Simulation summary

Task: estimate the RPBE//rev-vdW-DF2 result for COH* dissociation into OH* and C* on the Al-terminated γ-TiAl(110) surface.
Answer: reaction barrier measured from the adsorbed reactant 0.06 eV

Q: What does r2SCAN give for a Zn atom (bonded to 3 O; to 4 O without the defect; 2.70 Å from the defect) at an O vacancy (charge +2; the missing O was bonded to 2 Ga and 1 Zn; nearest metals Ga at 2.3 Å, Zn at 2.7 Å, Ga at 3.2 Å, Ga at 3.4 Å and Zn at 3.5 Å) in amorphous mixed oxide of indium, gallium and zinc in the atomic proportions 1:3:2 (remark: not checked against measurements; a learned potential made the glass; without the cell's charged background, about 0.2 eV higher per unit of positive charge; with the core hole its sign may differ)?
A: The initial-state Zn 1s core-level binding energy shift relative to the Zn average in the defect-free film is 0.26 eV and the ΔEB(Zn 1s, initial state) with respect to the same site in the defect-free cell is 0.58 eV.